Calculated properties

- CaLuThB3N6 (P-1, no. 2), wavelength: 589: HSE06 index of refraction at λ = 589 nm (HSE06) 2.34, Δn at 589 nm (HSE06 bands) 0.137